DFT results

Q: What does r2SCAN+D3(BJ) give for InSbSeTe2 [No. 12] (+1% axial strain in the [010] direction)?
A: The lowest optical phonon at the zone centre (negative if imaginary) is 39.25 cm⁻¹.

Task: estimate the B3LYP+SOC result for Ag2CdSiSe4 [No. 121] (+0.5% axial strain in the [001] direction).
Answer: theoretical band gap 1.44 eV

Task: estimate the PET-MAD-S 1.6 (machine-learned potential) result for AgCd2InS4 [No. 121].
Answer: lowest optical phonon at the zone centre (negative if imaginary) 36.72 cm⁻¹, mean lattice thermal conductivity at 300 K 1.363 W/(m K), lattice thermal conductivity across the c axis at 300 K 1.391 W/(m K), lattice thermal conductivity along the c axis at 300 K 1.308 W/(m K) and mean lattice thermal conductivity at 300 K with a single isotope of each element 1.371 W/(m K)

Task: estimate the PET-MAD-S 1.6+D3(BJ) (machine-learned potential) result for YAgSe2 [P3m1].
Answer: formation energy -1.42 eV/atom

Task: estimate the PET-MAD-S 1.6 (machine-learned potential) result for Fr2ZnF5 [No. 123] (-1% axial strain in the [110] direction) (remark: without LO-TO splitting).
Answer: highest zone-center phonon frequency 360 cm-1

Q: What does DFT (r2SCAN) give for Nb6Mo [No. 12]?
A: The volume is 17.6 Å³/atom.

Q: What does DFT (r2SCAN) give for Ga2Al2BAs5 [No. 160]?
A: The lattice constant a is 3.900 Å, the lattice constant c is 47.96 Å, the density is 4.565 g/cm³, the mean distance to the nearest neighbour is 2.336 Å, the shortest distance from As to its first shell of neighbours is 2.064 Å and the longest distance from As to its first shell of neighbours is 2.468 Å.

Task: estimate the DFT (r2SCAN) result for GeHfO3 [No. 160].
Answer: mean electron effective mass 0.64 m_e

Q: What does rVV10 give for Ti3MoRu2 [No. 123]?
A: The density of states within about 0.4 eV of the Fermi level is 0.692 states/eV per atom.

Q: What does PET-OMat-S (machine-learned potential) give for Al7P3As2Sb2 [No. 160]?
A: The bulk modulus is 64 GPa.

Q: What does DFT-PBEsol give for BaCaZnBi2 [No. 36] ((001)-plane biaxial strain: +0.5%)?
A: The volume is 32.2 Å³/atom.

Task: estimate the AM05 result for CaCuAl [No. 139].
Answer: density of states within about 0.2 eV of the Fermi level 0.353 states/eV per atom